- monoclinic NaCrO2 (space group C2/m): GGA-PBE mean distance from the Na site to its 6 nearest neighbours 2.369 Å
- double perovskite NaLa2TaO6: GGA-PBEsol mean distance from the Na site to its 6 nearest neighbours 2.345 Å